Calculated properties

Calculations on La12Co5Zn (Immm) with r2SCAN yield an average partial charge on lanthanum by Bader partitioning of 0.72 e, an average partial charge on cobalt by Bader partitioning of -1.43 e and an average partial charge on zinc by Bader partitioning of -1.51 e.
With r2SCAN, we obtain for Mn1 Ni4 Zr1 (F-43m, cubic) an average partial charge on zirconium by Bader partitioning of 1.60 e, an average partial charge on manganese by Bader partitioning of 0.53 e and an average partial charge on nickel by Bader partitioning of -0.53 e.
Calculations on Ge6 Hf4 Ni7 (Im-3m, cubic) with r2SCAN yield an average partial charge on hafnium by Bader partitioning of 1.67 e, an average partial charge on nickel by Bader partitioning of -0.44 e and an average partial charge on germanium by Bader partitioning of -0.60 e.
Calculations on Ag1 La2 Rb1 S4 (Cmcm, orthorhombic) with r²SCAN+rVV10 yield an average partial charge on rubidium by Bader partitioning of 0.82 e, an average partial charge on silver by Bader partitioning of 0.27 e, an average partial charge on lanthanum by Bader partitioning of 1.91 e and an average partial charge on sulfur by Bader partitioning of -1.23 e.
Calculations on Co1 H10 O16 P4 (P-1, triclinic) with r²SCAN+U+rVV10 yield an average partial charge on cobalt by Bader partitioning of 1.51 e, an average partial charge on hydrogen by Bader partitioning of 0.67 e, an average partial charge on phosphorus by Bader partitioning of 3.89 e and an average partial charge on oxygen by Bader partitioning of -1.49 e.
With r2SCAN, we obtain for Co1 Ni5 (P-6m2, hexagonal) an average partial charge on cobalt by Bader partitioning of 0.13 e and an average partial charge on nickel by Bader partitioning of -0.03 e.
With r2SCAN, we obtain for Ca1 La2 O6 Rh1 (P2$_{1}$/c, monoclinic) an average partial charge on calcium by Bader partitioning of 1.53 e, an average partial charge on lanthanum by Bader partitioning of 2.14 e, an average partial charge on rhodium by Bader partitioning of 1.61 e and an average partial charge on oxygen by Bader partitioning of -1.24 e.
With r2SCAN, we obtain for As2 Ca1 Hf1 O8 (I-4m2, tetragonal) an average partial charge on calcium by Bader partitioning of 1.63 e, an average partial charge on hafnium by Bader partitioning of 2.83 e, an average partial charge on arsenic by Bader partitioning of 2.85 e and an average partial charge on oxygen by Bader partitioning of -1.27 e.
With r2SCAN, we obtain for Au1 Cd3 Li8 (Cm, monoclinic) an average partial charge on lithium by Bader partitioning of 0.85 e, an average partial charge on gold by Bader partitioning of -2.15 e and an average partial charge on cadmium by Bader partitioning of -1.54 e.
With r²SCAN+rVV10, we obtain for Br2 I1 Sb1 Yb3 (P4/mmm, tetragonal) an average partial charge on ytterbium by Bader partitioning of 1.44 e, an average partial charge on antimony by Bader partitioning of -1.87 e, an average partial charge on iodine by Bader partitioning of -0.80 e and an average partial charge on bromine by Bader partitioning of -0.84 e.
Calculations on BaFe(SeO4)2 (P-1) with r²SCAN+U yield an average partial charge on barium by Bader partitioning of 1.70 e, an average partial charge on iron by Bader partitioning of 1.58 e, an average partial charge on selenium by Bader partitioning of 2.93 e and an average partial charge on oxygen by Bader partitioning of -1.14 e.
Calculations on Ca2 Cu2 Zn15 (R-3m, rhombohedral) with r2SCAN yield an average partial charge on calcium by Bader partitioning of 1.36 e, an average partial charge on copper by Bader partitioning of -0.20 e and an average partial charge on zinc by Bader partitioning of -0.16 e.
With r2SCAN, we obtain for Ca6 N1 Rh2 (P2$_{1}$/c, monoclinic) an average partial charge on calcium by Bader partitioning of 1.24 e, an average partial charge on rhodium by Bader partitioning of -2.71 e and an average partial charge on nitrogen by Bader partitioning of -2.01 e.
Calculations on Pt3 Rh5 (P4/mmm, tetragonal) with r2SCAN yield an average partial charge on rhodium by Bader partitioning of 0.13 e and an average partial charge on platinum by Bader partitioning of -0.21 e.
Calculations on PtInGa (Pnma) with r2SCAN yield an average partial charge on platinum by Bader partitioning of -1.33 e, an average partial charge on indium by Bader partitioning of 0.72 e and an average partial charge on gallium by Bader partitioning of 0.61 e.
Calculations on Bi1 I1 Po1 (P3m1, trigonal) with r²SCAN+rVV10 yield an average partial charge on bismuth by Bader partitioning of 0.74 e, an average partial charge on polonium by Bader partitioning of -0.25 e and an average partial charge on iodine by Bader partitioning of -0.50 e.
With r²SCAN+rVV10, we obtain for Ba(OH)$_{2}$·H$_{2}$O (Pmc2$_{1}$, orthorhombic) an average partial charge on barium by Bader partitioning of 1.62 e, an average partial charge on oxygen by Bader partitioning of -1.32 e and an average partial charge on hydrogen by Bader partitioning of 0.59 e.
With r²SCAN+rVV10, we obtain for C$_{24}$H$_{34}$O$_{6}$ (C2, monoclinic) an average partial charge on carbon by Bader partitioning of 0.24 e, an average partial charge on hydrogen by Bader partitioning of 0.03 e and an average partial charge on oxygen by Bader partitioning of -1.15 e.
Calculations on PaOTe (P4/nmm) with r²SCAN+rVV10 yield an average partial charge on protactinium by Bader partitioning of 2.28 e, an average partial charge on oxygen by Bader partitioning of -1.33 e and an average partial charge on tellurium by Bader partitioning of -0.95 e.
With r2SCAN, we obtain for C2 N1 Zr6 (P-31m, trigonal) an average partial charge on zirconium by Bader partitioning of 1.07 e, an average partial charge on carbon by Bader partitioning of -2.23 e and an average partial charge on nitrogen by Bader partitioning of -1.94 e.
Calculations on Al9 Dy1 Ni3 (R32, rhombohedral) with r2SCAN yield an average partial charge on dysprosium by Bader partitioning of 1.36 e, an average partial charge on nickel by Bader partitioning of -3.81 e and an average partial charge on aluminum by Bader partitioning of 1.18 e.
With r2SCAN, we obtain for Cd1 Li2 S4 U1 (P2/m, monoclinic) an average partial charge on lithium by Bader partitioning of 0.91 e, an average partial charge on cadmium by Bader partitioning of 1.00 e, an average partial charge on uranium by Bader partitioning of 2.11 e and an average partial charge on sulfur by Bader partitioning of -1.23 e.
With r2SCAN, we obtain for Hf1 O7 P2 (Pnnm, orthorhombic) an average partial charge on hafnium by Bader partitioning of 2.89 e, an average partial charge on phosphorus by Bader partitioning of 3.95 e and an average partial charge on oxygen by Bader partitioning of -1.54 e.
With r2SCAN, we obtain for NbCu (Cmcm) an average partial charge on niobium by Bader partitioning of 0.52 e and an average partial charge on copper by Bader partitioning of -0.52 e.